Q: What does HISS give for tetragonal Cs2GeCl5I in I4mm, tetragonal (ε_biax = +1.5% in the (110) plane, all other strains zero)?
A: The computed direct band gap is 2.642 eV.

Task: estimate the GW (G0W0@r2SCAN) result for tetragonal ordered In0.25Ga0.5Al0.25Sb in P-42m, tetragonal (ε_biax = +2% in the (001) plane, all other strains zero).
Answer: computed direct band gap 0.513 eV

Task: estimate the M11 result for HfSnO4 in I-4m2.
Answer: computed direct band gap 11.12 eV

Q: What does GW (G0W0@PBE) give for orthorhombic SiH3Br in Cmc2_1, orthorhombic?
A: The computed direct band gap is 7.669 eV.